* hafnium zirconium silicide (HfZrSi2) in Pmc2_1: r²SCAN Re(ε) at 633 nm 0.68, imaginary relative permittivity (2nk) at 633 nm 19
* strontium lanthanum gold silicide (SrLaAuSi3) in Fmmm: r²SCAN Re(ε) at 633 nm 10, imaginary relative permittivity (2nk) at 633 nm 17
* ScFe2BP in I4mm: r²SCAN Re(ε) at 633 nm 1.8, imaginary relative permittivity (2nk) at 633 nm 19
* Y-Pd-In compound Y2Pd9In in P4/mmm: r²SCAN Re(ε) at 633 nm 9.6, imaginary relative permittivity (2nk) at 633 nm 23
* barium lanthanum boride (BaLaB12) in Fm-3m: r²SCAN Re(ε) at 633 nm 6.7, imaginary relative permittivity (2nk) at 633 nm 1.1
* magnesium nickel silicide (MgNiSi3) in Cmmm: r²SCAN Re(ε) at 633 nm 7.3, imaginary relative permittivity (2nk) at 633 nm 15
* MoNi5Cu2 in I4/mmm: r²SCAN Re(ε) at 633 nm -12, imaginary relative permittivity (2nk) at 633 nm 37
* Fe-Rh-Ir compound FeRh6Ir in Fm-3m: r²SCAN Re(ε) at 633 nm -33, imaginary relative permittivity (2nk) at 633 nm 35
* Ni3GeAs in Pmmn: r²SCAN Re(ε) at 633 nm -2.9, imaginary relative permittivity (2nk) at 633 nm 14
* calcium yttrium iridium germanide (CaYIrGe2) in C2/m: r²SCAN Re(ε) at 633 nm 5.8, imaginary relative permittivity (2nk) at 633 nm 14
* Ir-Zn compound Ir2Zn5 in C2/c: r²SCAN Re(ε) at 633 nm -1.2, imaginary relative permittivity (2nk) at 633 nm 19
* Fe3Pt in Cmcm: r²SCAN Re(ε) at 633 nm -5.8, imaginary relative permittivity (2nk) at 633 nm 18
* niobium arsenide (Nb5As4) in I4/m: r²SCAN Re(ε) at 633 nm 2.8, imaginary relative permittivity (2nk) at 633 nm 19
* Cu2SeF in C2/m: r²SCAN Re(ε) at 633 nm -0.97, imaginary relative permittivity (2nk) at 633 nm 3.6
* V2RuN in P63/mmc: r²SCAN Re(ε) at 633 nm -1.7, imaginary relative permittivity (2nk) at 633 nm 42
* indium titanium sulfide (InTi3S6) in R-3: r²SCAN Re(ε) at 633 nm 5.7, imaginary relative permittivity (2nk) at 633 nm 10
* Ti-Nb-Al compound Ti4Nb3Al9 in P4/mmm: r²SCAN Re(ε) at 633 nm -1.9, imaginary relative permittivity (2nk) at 633 nm 20
* MgRu2Sn in Fm-3m: r²SCAN Re(ε) at 633 nm 4.7, imaginary relative permittivity (2nk) at 633 nm 7.9
* Ho-Zn compound HoZn3 in Pnma: r²SCAN Re(ε) at 633 nm -2.1, imaginary relative permittivity (2nk) at 633 nm 20
* calcium palladium indium germanide (Ca2Pd5InGe2) in P4/mbm: r²SCAN Re(ε) at 633 nm -8.7, imaginary relative permittivity (2nk) at 633 nm 13
* copper gallium titanium selenide (CuGaTiSe3) in Cmcm: r²SCAN Re(ε) at 633 nm 7.0, imaginary relative permittivity (2nk) at 633 nm 14
* Ca-Ag-Zn compound Ca2AgZn2 in C2/c: r²SCAN Re(ε) at 633 nm -14, imaginary relative permittivity (2nk) at 633 nm 9.6
* Ta-Co-Ru-Ga compound TaCoRuGa in F-43m: r²SCAN Re(ε) at 633 nm 16, imaginary relative permittivity (2nk) at 633 nm 16
* hexagonal Nb5Ge3: r²SCAN Re(ε) at 633 nm 1.5, imaginary relative permittivity (2nk) at 633 nm 27
* La-Pt-Cu compound La2PtCu5 in Cmcm: r²SCAN Re(ε) at 633 nm -5.6, imaginary relative permittivity (2nk) at 633 nm 13
* La4Al5Br2 in Cmmm: r²SCAN Re(ε) at 633 nm 2.6, imaginary relative permittivity (2nk) at 633 nm 13
* In-Bi compound In5Bi2 in C2/m: r2SCAN+rVV10 Re(ε) at 633 nm -22, imaginary relative permittivity (2nk) at 633 nm 30
* Hf-Ni-Cu-In compound Hf2NiCu3In2 in P3m1: r²SCAN Re(ε) at 633 nm 11, imaginary relative permittivity (2nk) at 633 nm 20
* V-Al compound V4Al41 in F-43m: r²SCAN Re(ε) at 633 nm -11, imaginary relative permittivity (2nk) at 633 nm 45
* Y8CAs3Te4 in R-3m: r2SCAN+rVV10 Re(ε) at 633 nm 9.0, imaginary relative permittivity (2nk) at 633 nm 5.7
* Y-Pd-Ag compound Y3Pd7Ag2 in R-3m: r²SCAN Re(ε) at 633 nm -4.7, imaginary relative permittivity (2nk) at 633 nm 21
* Sc-Rh compound ScRh8 in I4/mmm: r²SCAN Re(ε) at 633 nm -22, imaginary relative permittivity (2nk) at 633 nm 27